Simulation summary

PbGe3 in P63mc (on the lattice of SnGe3) was studied in DFT-PBE, where its density of states N(E) averaged over approximately E<sub>F</sub> ± 0.2 eV equals 0.153 states/eV per atom.